DFT results

With AM05, we obtain for Ga3AlP4 in R3m (-2.4% uniaxial strain along [0001]) a computed smallest direct gap of 1.421 eV.

With r2SCAN, we obtain for ordered Mg$_{0.5}$Cd$_{0.25}$Zn$_{0.25}$Se in R3m (on the lattice of Mg2CdZnS4) a computed smallest direct gap of 2.232 eV.